First-principles data

r²SCAN on HSE06 geometries predicts that the Al_{Zn}–V_{Zn} pair in wurtzite ZnO (No. 186) (charge 0, spin 1/2, about C1 symmetry, nucleus: Zn with 4 O at 1.97 to 1.98 Å, 4.81 Å from the atom with the most spin) has a zinc-67 nuclear quadrupole coupling constant (NQCC) of 2.40 MHz and a spin-up minus spin-down electron count in the atom's Voronoi cell of 0.003 electrons.
DD-PBE0 on HSE06 geometries gives N on O's site next to Si on Ga's site in InGaZnO4 (P2/m) (Ga and Zn ordered in rows, charge +1, spin 1/2, on the O site with 2 Ga and 2 Zn at a mean 2.03 Å, about C1 symmetry, nucleus: Zn with 3 O at 1.97 to 2.00 Å and 1 N at 2.04 Å, 2.04 Å from the atom with the most spin) a zinc-67 nuclear quadrupole coupling constant (NQCC) of -7.50 MHz and a spin-up minus spin-down electron count in the atom's Voronoi cell of 0.002 electrons.